Calculated properties

- α-cristobalite SiO2(101) with 4.9 single silanols per nm², band of the O-H stretch of weakly hydrogen-bonded OH bonded to Si (the higher in wavenumber of 2 such; 2 modes per cell) at the reacting site before the step O-H* + Hf(MeCp)2Me(OMe) → O-Hf(MeCp)Me(OMe)* + MeCpH, 1.6 nm² cell: r2SCAN+rVV10 mean length of the stretching bonds 0.964 Å, Cartesian force constant between the bond's two atoms (along the bond) 48.9 eV/Å², hydrogen-bond length from H to O 2.55 Å